First-principles data

- tetragonal AsNpTe (P4/nmm), uniaxially strained by +3% along [001]: hybrid DFT (HSE06) DOS within ~0.2 eV of E$_F$ 0.678 states/eV per atom, spin polarisation in the vicinity of the Fermi level 79.92 %, largest local spin magnetic moment μ$_{spin}$ 3.355 μ_B
- Ca3OTe2 (P-3m1): DFT-PBEsol formation energy -1.84 eV/atom
- triclinic C$_{10}$H$_6$Te$_2$ (P$\bar{1}$), (001)-plane biaxial strain: -1.2%: HSE06+D3 computed lowest direct band-gap energy E$_{dir}$ 2.863 eV, hole conductivity effective mass (directional harmonic mean) 1.848 m₀
- orthorhombic Mg$_3$Te$_4$Y (Cmmm), (001)-plane biaxial strain: +3%: SCAN reflectance R at λ = 589 nm 20.31 %, refractive index at 589 nm 2.622, extinction coefficient at 589 nm 0.208, refractive index at 193 nm 1.282, extinction coefficient at 193 nm 2.290
- triclinic C$_{18}$H$_{16}$N$_2$O$_4$ (P$\bar{1}$): r2SCAN+D3(BJ) (remark: doubtful) m$_e$* 2.96 m₀
- tetragonal Mg$_2$O$_6$TiZr (P4/mmm): rigid-ion Morse (force field) volume 12.7 Å³/atom
- hexagonal B$_4$MgSi (P6/mmm): PET-MAD-S 1.6 (machine-learned potential) bulk modulus K 166 GPa
- tetragonal BiMnNi$_2$ (P4/mmm): DFT (r2SCAN) volume 15.0 Å³/atom